Calculated properties

trigonal InGa₂B₃N₆ (P3m1, trigonal); DFT-PBE; energy of formation -0.2 eV/atom
Ir2NiAg2Cu7 (Pmm2); MACE-MPA-0 (machine-learned potential); energy of formation 0.2 eV/atom
Na2AlBC2 (P-6m2); PET-MAD-S 1.6 (machine-learned potential); energy of formation 0.2 eV/atom
hexagonal WTiGe (P-62m, hexagonal); DFT-PBEsol; energy of formation -0.3 eV/atom